When an O atom (bonded to 1 Ga and 2 Zn; 3.05 Å from the defect) at an O vacancy (charge +2; the missing O was bonded to 1 Ga and 3 Zn; nearest metals Zn at 1.9 Å, Zn at 2.4 Å, Ga at 2.8 Å, Zn at 3.0 Å and Zn at 3.1 Å) in amorphous In-Ga-Zn oxide (In:Ga:Zn = 1:3:6) is calculated with HSE06 on r2SCAN geometries (remark: such values missed their lab check; a learned potential made the glass), the C_Q(¹⁷O) is 6.19 MHz. We ran r2SCAN with semicore states on an O atom (bonded to 2 Ga and 1 Zn at 1.86 to 1.90 Å) in low-density non-crystalline InGaZnO4 (mass density 5.53 g/cm³) (pristine, quenched model 6) (remark: such values missed their lab check; a learned potential made the glass) and found that its C_Q(¹⁷O) is 4.77 MHz. We ran DFT-r2SCAN on an O atom (bonded to 2 Ga and 2 Zn; 3.79 Å from the defect) at an O vacancy holding two H (charge +2; as one H on metal and a hydroxyl; the missing O was bonded to 2 In, 1 Ga and 1 Zn; nearest metals Ga at 1.7 Å, In at 2.2 Å, Zn at 2.6 Å, In at 2.7 Å and Ga at 3.7 Å) in a-InGaZnO (In:Ga:Zn = 1:3:2) (remark: such values missed their lab check; a learned potential made the glass) and found that its C_Q(¹⁷O) is 2.82 MHz and its electric field gradient asymmetry parameter is 0.89. When an O atom (bonded to 1 In and 3 Zn; 3.77 Å from the defect) at an O vacancy holding one H (charge -1; as H on metal; the missing O was bonded to 1 In and 3 Zn; nearest metals Zn at 1.5 Å, Zn at 1.8 Å, In at 2.0 Å, Zn at 2.5 Å and Zn at 3.1 Å) in a-InZnO (In:Zn = 1:3) is calculated with HSE06 on r2SCAN geometries (remark: such values missed their lab check; a learned potential made the glass; it may ionize in a larger cell; metals trap two of the electrons, and in HSE06 such forms are almost never as stable as charge +1), the C_Q(¹⁷O) is 5.64 MHz. We ran HSE06 on r2SCAN geometries on an O atom (bonded to 2 In and 1 Ga; 3.58 Å from the defect) at an O vacancy (charge +2; the missing O was bonded to 1 In, 1 Ga and 2 Zn; nearest metals Zn at 1.9 Å, Ga at 2.0 Å, In at 2.0 Å, Zn at 2.7 Å and Zn at 3.7 Å) in a-InGaZnO (In:Ga:Zn = 2:1:1) (remark: such values missed their lab check; a learned potential made the glass; includes a lasting rearrangement of the glass) and found that its C_Q(¹⁷O) is 3.47 MHz. We ran HSE06 on r2SCAN geometries on an O atom (bonded to 1 Ga and 2 Zn; 3.70 Å from the defect) at an O vacancy holding one H (charge -1; as H on metal; the missing O was bonded to 2 Ga and 2 Zn; nearest metals Ga at 1.5 Å, Ga at 1.6 Å, Zn at 1.9 Å, Zn at 2.4 Å and Zn at 2.9 Å) in a-GaZnO (Ga:Zn = 1:1) (remark: such values missed their lab check; a learned potential made the glass; metals trap two of the electrons, and in HSE06 such forms are almost never as stable as charge +1) and found that its C_Q(¹⁷O) is 3.89 MHz. We ran HSE06 on r2SCAN geometries on an O atom (bonded to 1 In, 1 Ga and 1 Zn; 2.85 Å from the defect) at an O vacancy holding one H (charge +1; as H on metal; the missing O was bonded to 1 In, 1 Ga and 1 Zn; nearest metals Ga at 1.6 Å, In at 2.1 Å, Zn at 2.4 Å, Zn at 3.2 Å and Zn at 3.3 Å) in amorphous In-Ga-Zn oxide (In:Ga:Zn = 1:1:2) (remark: such values missed their lab check; a learned potential made the glass) and found that its C_Q(¹⁷O) is 6.09 MHz. We ran DFT-r2SCAN on an O atom (bonded to 2 Ga; to 3 Ga without the defect; 1.43 Å from the defect) at interstitial H (charge -1; as a hydroxyl; nearest metals Ga at 2.5 Å, Ga at 2.6 Å, Ga at 2.6 Å, Ga at 2.7 Å and Ga at 3.0 Å) in Ga2O3 with an amorphous structure (remark: such values missed their lab check; a learned potential made the glass; metals trap two of the electrons, and in HSE06 such forms are almost never as stable as charge +1) and found that its C_Q(¹⁷O) is -5.55 MHz and its electric field gradient asymmetry parameter is 0.67. When an O atom (bonded to 3 Ga; 2.93 Å from the defect) at an O vacancy (charge 0; the missing O was bonded to 2 In and 1 Ga; nearest metals In at 1.8 Å, In at 2.3 Å, Ga at 2.6 Å, Ga at 3.0 Å and Ga at 3.3 Å) in a-InGaZnO (In:Ga:Zn = 3:2:1) is calculated with LAK on r2SCAN geometries (remark: such values missed their lab check; a learned potential made the glass; it may ionize in a larger cell), the C_Q(¹⁷O) is 3.97 MHz. We ran r2SCAN with semicore states on an O atom (bonded to 1 In and 2 Ga at 1.82 to 2.08 Å) in a-InGaO (In:Ga = 3:1) (pristine, quenched model 4) (remark: such values missed their lab check; a learned potential made the glass) and found that its C_Q(¹⁷O) is 5.08 MHz. We ran DFT-r2SCAN on an O atom (bonded to 3 Ga; 3.59 Å from the defect) at an O vacancy holding one H (charge +1; as H on metal; the missing O was bonded to 3 Ga; nearest metals Ga at 1.8 Å, Ga at 2.0 Å, Ga at 2.0 Å, Zn at 3.2 Å and Ga at 3.4 Å) in a-GaZnO (Ga:Zn = 5:1) (remark: such values missed their lab check; a learned potential made the glass; includes a lasting rearrangement of the glass) and found that its C_Q(¹⁷O) is -3.86 MHz and its electric field gradient asymmetry parameter is 0.41. When an O atom (bonded to 4 In; 2.94 Å from the defect) at interstitial H (charge -1; as H on metal; nearest metals In at 1.8 Å, In at 1.9 Å, In at 3.2 Å, In at 3.3 Å and In at 3.4 Å) in In2O3 with an amorphous structure is calculated with LAK on r2SCAN geometries (remark: such values missed their lab check; a learned potential made the glass; usually not the lowest form at this charge; includes a lasting rearrangement of the glass), the C_Q(¹⁷O) is -1.00 MHz. We ran HSE06 on r2SCAN geometries on an O atom (bonded to 2 Ga and 1 Zn; 3.80 Å from the defect) at an O vacancy (charge 0; the missing O was bonded to 1 Ga and 2 Zn; nearest metals Zn at 1.3 Å, Ga at 1.8 Å, Zn at 2.8 Å, Ga at 3.0 Å and Zn at 3.1 Å) in a-GaZnO (Ga:Zn = 2:1) (remark: such values missed their lab check; a learned potential made the glass; includes a lasting rearrangement of the glass) and found that its C_Q(¹⁷O) is 4.86 MHz. We ran HSE06 on r2SCAN geometries on an O atom (bonded to 2 Ga and 1 Zn; 3.39 Å from the defect) at an O vacancy holding one H (charge -1; as H on metal; the missing O was bonded to 2 Ga and 1 Zn; nearest metals Ga at 1.6 Å, Ga at 1.7 Å, Zn at 2.1 Å, Zn at 2.6 Å and Zn at 3.5 Å) in a-GaZnO (Ga:Zn = 1:2) (remark: such values missed their lab check; a learned potential made the glass; metals trap two of the electrons, and in HSE06 such forms are almost never as stable as charge +1) and found that its C_Q(¹⁷O) is 5.54 MHz. When an O atom (neighbours Ga at 1.93 Å (which has 4 O), Zn at 1.98 Å (4 O), Zn at 1.99 Å (5 O), In at 2.17 Å (6 O); 2.52 Å from the defect) at an O vacancy (charge 0; the missing O was bonded to 1 In, 1 Ga and 2 Zn; nearest metals Zn at 1.5 Å, Ga at 1.7 Å, In at 1.9 Å, Zn at 2.6 Å and Zn at 3.6 Å) in amorphous In-Ga-Zn oxide (In:Ga:Zn = 2:1:2) is calculated with HSE06 on r2SCAN geometries (remark: such values missed their lab check; a learned potential made the glass), the C_Q(¹⁷O) is -0.68 MHz and the electric field gradient asymmetry parameter is 0.49. We ran DFT-r2SCAN on an O atom (bonded to 4 Zn at 1.90 to 2.10 Å) in a-InZnO (In:Zn = 1:1) (pristine, quenched model 1) (remark: such values missed their lab check; a learned potential made the glass) and found that its C_Q(¹⁷O) is -1.94 MHz and its electric field gradient asymmetry parameter is 0.88. We ran LAK on r2SCAN geometries on an O atom (bonded to 2 In and 1 Zn; 3.34 Å from the defect) at an O vacancy holding two H (charge +2; as one H on metal and a hydroxyl; the missing O was bonded to 4 In; nearest metals In at 2.1 Å, In at 2.2 Å, In at 2.7 Å, In at 3.1 Å and In at 3.5 Å) in a-InZnO (In:Zn = 2:1) (remark: such values missed their lab check; a learned potential made the glass) and found that its C_Q(¹⁷O) is 4.79 MHz. When an O atom (bonded to 3 In and 1 Zn; 3.25 Å from the defect) at an O vacancy (charge 0; the missing O was bonded to 3 In and 1 Zn; nearest metals In at 1.2 Å, Zn at 2.1 Å, In at 2.3 Å, In at 3.1 Å and In at 3.2 Å) in a-InZnO (In:Zn = 1:2) is calculated with DFT-r2SCAN (remark: such values missed their lab check; a learned potential made the glass; the structure isn't a minimum in HSE06), the C_Q(¹⁷O) is -2.37 MHz and the electric field gradient asymmetry parameter is 0.38. We ran DFT-r2SCAN on an O atom (bonded to 2 In and 1 Zn; to 2 In and 2 Zn without the defect; 1.34 Å from the defect) at interstitial H (charge -1; as a hydroxyl; nearest metals Zn at 2.3 Å, Zn at 2.4 Å, Zn at 2.5 Å, In at 2.5 Å and Zn at 2.7 Å) in a-InGaZnO (In:Ga:Zn = 2:1:3) (remark: such values missed their lab check; a learned potential made the glass; it may ionize in a larger cell; metals trap two of the electrons, and in HSE06 such forms are almost never as stable as charge +1; includes a lasting rearrangement of the glass) and found that its C_Q(¹⁷O) is 3.66 MHz and its electric field gradient asymmetry parameter is 0.53. When an O atom (bonded to 2 In and 1 Zn; to 1 In, 1 Ga and 1 Zn without the defect; 2.95 Å from the defect) at an O vacancy holding two H (charge +2; as one H on metal and a hydroxyl; the missing O was bonded to 4 In; nearest metals In at 2.0 Å, In at 2.2 Å, In at 2.3 Å, In at 2.5 Å and Ga at 3.5 Å) in a-InGaZnO (In:Ga:Zn = 3:1:2) is calculated with DFT-r2SCAN (remark: such values missed their lab check; a learned potential made the glass; includes a lasting rearrangement of the glass), the C_Q(¹⁷O) is 3.00 MHz and the electric field gradient asymmetry parameter is 0.81. When an O atom (bonded to 4 Zn; 2.96 Å from the defect) at interstitial H (charge +1; as a hydroxyl; nearest metals Zn at 2.5 Å, Zn at 2.5 Å, Zn at 2.6 Å, Zn at 2.7 Å and Ga at 3.2 Å) in amorphous In-Ga-Zn oxide (In:Ga:Zn = 1:1:4) is calculated with DFT-r2SCAN (remark: such values missed their lab check; a learned potential made the glass; the sign means little, as η is near 1), the C_Q(¹⁷O) is 3.19 MHz and the electric field gradient asymmetry parameter is 0.99. When an O atom (bonded to 2 In and 1 Zn at 1.93 to 2.08 Å) in a-InGaZnO (In:Ga:Zn = 2:2:1) (pristine, quenched model 2) is calculated with HSE06 on r2SCAN geometries (remark: such values missed their lab check; a learned potential made the glass), the C_Q(¹⁷O) is 6.40 MHz. We ran LAK on r2SCAN geometries on an O atom (bonded to 3 In and 1 Zn; 3.24 Å from the defect) at an O vacancy holding two H (charge 0; as two H on metals; the missing O was bonded to 3 In and 1 Zn; nearest metals In at 2.0 Å, In at 2.5 Å, Zn at 2.5 Å, In at 2.7 Å and In at 2.8 Å) in amorphous In-Ga-Zn oxide (In:Ga:Zn = 5:1:3) (remark: such values missed their lab check; a learned potential made the glass; includes a lasting rearrangement of the glass) and found that its C_Q(¹⁷O) is 1.32 MHz. We ran LAK on r2SCAN geometries on an O atom (bonded to 1 In and 2 Ga at 1.82 to 2.14 Å) in amorphous In-Ga oxide (In:Ga = 1:1) (defect-free, quenched sample 3) (remark: such values missed their lab check; a learned potential made the glass) and found that its C_Q(¹⁷O) is 5.25 MHz.